r2SCAN+U+rVV10 gives SrNi4O8 [R-3m] a net magnetic moment of 0.00 μB/atom.
r2SCAN gives titanium dioxide [P2_1/m] a shear modulus of 43 GPa and a Young's modulus of 107 GPa. In the lab, TiO2 (phase not stated) shows a Young's modulus of 289.4 GPa (single crystal). In the lab, TiO2 (rutile, P42/mnm) shows a shear modulus of 113.1 GPa.